Computed values

According to DFT (r2SCAN), (V_O + F) near the interface of amorphous SiO$_2$ with overlying monoclinic HfO$_2$(001) (2.0 Å into the amorphous SiO2 from interface 1) (remark: one site in one model; one charge is only metastable; the passivant doesn't stay bonded at the defect; the same calculation in HSE06 missed its lab check) has a (+1/0) charge transition level above the VBM of monoclinic HfO$_2$ of 4.75 eV.